Y3PdAg2 (space group P4/mmm), at 1 GPa / r²SCAN-L / atomic volume 22.8 A^3/atom
CGe9 (space group R3m), -1.6% uniaxial deformation along [0001] / hybrid DFT (HSE06) / atomic volume 20.5 A^3/atom
AgO4VZn (space group I-4), (100) biaxial strain, ε = -0.8% / r²SCAN+rVV10 / atomic volume 14.9 A^3/atom
Cd2Pb2Se3Te (space group Pm) / SevenNet-l3i5 (machine-learned potential) / atomic volume 36.8 A^3/atom